Calculated properties

orthorhombic potassium peroxide (010)/tetragonal Ba3In2O6(001) heterostructure by r²SCAN+rVV10 with HSE06 band edges => valence offset (film less substrate) 0.34 eV, conduction offset (film less substrate) 2.46 eV
rhombohedral germanium telluride (11-20)/monoclinic scandium tantalate (110) heterostructure by r²SCAN+rVV10 with HSE06 band edges => valence offset (film less substrate) 4.08 eV, conduction offset (film less substrate) -1.01 eV